Calculated properties

| compound | space group | system | method | vacuum work function [eV] |
|---|---|---|---|---|
| TiVO4(100) surface | I-4m2 | 5.7 Å film | DFT-PBEsol | 4.65 |
| LiBi | P4/mmm | (110) surface, 11.8 Å film | DFT-PBE | 3.90 |
| tantala (Ta2O5) | - | slab cut parallel to the (010) plane, about 13 Å thick, with Se for the outermost O | DFT-PBEsol | 4.39 |
| NiZnSb(110) surface | F-43m | 10.3 Å film | DFT-PBEsol | 4.63 |